Simulation summary

DFT-r2SCAN predicts that the point defect Si_{P} in orthorhombic InGaPSb (space group I212121, No. 24) (on 1 of 8 sublattice sites) has a substitution energy E_sub of 1.4 eV.

DFT-HSE06 predicts that tetragonal BeOsSi (space group I4mm, No. 107) (remark: doubtful: it includes the strain energy of another functional's geometry) has a ΔHf of -0.6 eV per atom.

DFT-PBEsol gives the point defect Lu_{Y} in rhombohedral Y2GaTe (space group R-3m, No. 166) (on 1 of 14 sublattice sites) a substitution energy E_sub of 0.3 eV.

DFT-HSE06 predicts that the (100) surface of orthorhombic CuAsSe (space group Pnma, No. 62) (11.6 Å slab) (remark: doubtful) has a calculated smallest direct gap of 0.296 eV.

r2SCANh gives the point defect Ge_{Sn} in stannite Cu2HgSnSe4 (space group I-42m, No. 121) (on 1 of 4 sublattice sites) a calculated largest gap near EF of 0.251 eV and a calculated highest occupied to lowest unoccupied eigenvalue gap of 0.251 eV. Experimentally, undoped Cu2HgSnSe4 (tetragonal, I-42m) has a band gap of 0.17 eV.

AM05 predicts that tetragonal CuAl4 (space group I4/mmm, No. 139) has a near-Fermi-level density of states (DOS, window half-width ≈ 0.4 eV) of 0.316 states/eV per atom.

DFT-PBEsol predicts that monoclinic InAl3GaP3As2 (space group Cm, No. 8) (remark: doubtful) has an electron effective mass of 0.33 m_0.

DFT-r2SCAN predicts that the point defect Si_{Ge} in rhombohedral Y8GaGe3Te4 (space group R-3m, No. 166) (on 1 of 6 sublattice sites) has a near-Fermi-level density of states (DOS, window half-width ≈ 0.4 eV) of 0.394 states/eV per atom.

PBEsol+D3 predicts that rhombohedral H3SeBr (space group R3m, No. 160) (remark: doubtful: it relaxed to a cell whose proportions differ from the given one's by over 8%) has a bulk modulus B of 24 GPa.

DFT-HSE06 gives the point defect Al_{Zn} (site 1 of 5) in trigonal HgZn5S3Te3 (space group P3m1, No. 156) (on 1 of 15 sublattice sites) (remark: doubtful) a total magnetization of the cell of 0.000 μ_B and a maximum local spin moment of 0.000 μ_B.

optPBE-vdW gives vanadium on a lattice site in Cu (copper) (on 1 of 27 sublattice sites) a near-Fermi-level density of states (DOS, window half-width ≈ 0.4 eV) of 0.420 states/eV per atom, a near-EF spin polarization of 18.53 %, a total magnetization of the cell of 2.721 μ_B and a maximum local spin moment of 1.972 μ_B.

DFT-PBEsol gives rhombohedral PdNi7 (space group R-3m, No. 166) a near-Fermi-level density of states (DOS, window half-width ≈ 0.4 eV) of 1.498 states/eV per atom, a near-EF spin polarization of -65.74 % and a maximum local spin moment of 0.706 μ_B.

DFT-r2SCAN predicts that the (001) surface of orthorhombic ScVO3 (space group Pnma, No. 62) (7.5 Å slab) has a surface energy σ of 1.7 J/m².

DFT-r2SCAN predicts that the (010) surface of orthorhombic Ta11W (space group Cmmm, No. 65) (6.9 Å slab) has a work function of 4.8 eV.

DFT-PBEsol predicts that the point defect Cd_{Ga} in hexagonal ScGaAl (space group P-6m2, No. 187) (on 1 of 12 sublattice sites) (remark: doubtful) has a near-Fermi-level density of states (DOS, window half-width ≈ 0.4 eV) of 0.381 states/eV per atom.

DFT-r2SCAN gives orthorhombic TiTaNi2AlSi3 (space group Pmm2, No. 25) (remark: doubtful: the cell and its end members may not have kept one structure) a mixing energy relative to TiTaNi2Al4 and TiTaNi2Si4 in the Pmm2 structure of -5.404 meV per atom.

DFT-PBEsol gives the (11-20) surface of trigonal Pd2CuAl3 (space group P-3m1, No. 164) (8.5 Å slab) a surface energy σ of 1.4 J/m².

AM05 predicts that the point defect S_{Cl} in a sheet of MnSn2O2Cl2 (on 1 of 10 sublattice sites) (remark: not the ground state; doubtful) has a work function of 4.5 eV.

BEEF-vdW predicts that the (11-20) surface of rhombohedral LuBiO3 (space group R3c, No. 161) (5.9 Å slab) has an electron affinity (EA) of 2.2 eV.

N12 gives orthorhombic ZrTi2MoZn2 (space group Cmmm, No. 65) a ΔHf of -0.1 eV per atom.

DFT-PBEsol predicts that the (010) surface of Co5Pt6Cu (space group Cmmm) (5.7 Å film) has a nearest-neighbor distance averaged over all atoms of 2.596 angstrom, a film thickness (nucleus to nucleus) of 3.758 angstrom and a minimum distance between any two atoms of 2.562 angstrom.

DFT-PBEsol gives MgPbSSe (space group P2/m) an average distance between Mg and its 6 nearest neighbours of 2.711 angstrom.

DFT-HSE06 gives the (11-20) surface of hexagonal Ba4Rh2AuZn (space group P-6m2, No. 187) (4.5 Å slab) a near-Fermi-level density of states (DOS, window half-width ≈ 0.2 eV) of 0.812 states/eV per atom.

r2SCAN+rVV10 gives the (001) surface of monoclinic Hf2Ni3Cu4 (space group C2/m, No. 12) (18.1 Å slab) a near-Fermi-level density of states (DOS, window half-width ≈ 0.2 eV) of 0.489 states/eV per atom.